First-principles data

formula & space group & method & lattice thermal conductivity in its best direction at 300 K by the Boltzmann equation in r2SCAN [W/(m K)] \\
\hline
In7AlP8 & F-43m & r2SCAN+rVV10 & 35.41 \\